DFT results

At the HSE06 hybrid DFT level, chalcopyrite-type CuPN$_{2}$ shows a theoretical bandgap of 3.3 eV. According to r2SCAN+D3(BJ), MgSiPAs (I212121) has a theoretical bandgap of 1.5 eV. According to DFT-LDA, cubic ZrRuAl$_{2}$ (#216) has a V/N of 15 Å3/atom. At the DFT (PBEsol) level, InGaS2 (Pmn21) (remark: doubtful: it relaxed to a cell whose proportions differ from the given one's by over 8%) shows a conduction-band effective mass of 0.26 m0. According to rVV10, tetragonal Na$_{2}$HOCl (#99) has a conduction-band effective mass of 0.42 m0. At the LAK level, orthorhombic Y$_{2}$Ir$_{2}$Ag (#71) shows a theoretical bandgap of 0.0 eV. At the HSE06 hybrid DFT level, orthorhombic Ba$_{2}$Au$_{4}$ZnGaIn$_{2}$ (#21) shows a ΔE$_{f}$ of -0.5 eV per atom. According to r2SCAN meta-GGA, Sr5Se4Te (Immm) (+3.6% uniaxial strain along [001]) (remark: without LO-TO splitting) has a highest optical phonon frequency at Γ of 172 cm-1. At the DFT (PBEsol) level, LuBiO2S (P3m1) shows a ΔE$_{f}$ of -2.1 eV per atom. At the SevenNet-0+D3(BJ) (machine-learned potential) level, orthorhombic MnTe (#36) (+2.4% biaxial strain in the (100) plane, other dimensions held) shows a highest phonon frequency at q = 0 for the cell used in the calculation of 164.0 cm-1. At the HISS level, Zn2Sn2As3Sb (C2) (-0.8% biaxial strain in the (001) plane) shows a V/N of 26 Å3/atom. At the DFT (PBEsol) level, Cd2HgS2Se (Imm2) (remark: doubtful: two programs disagree under PBEsol) shows a Tr(κ$_{L}$)/3 at 300 K of 2.242 W/m·K and a direction-averaged lattice contribution to the thermal conductivity at 300 K with every element isotopically pure of 2.264 W/m·K.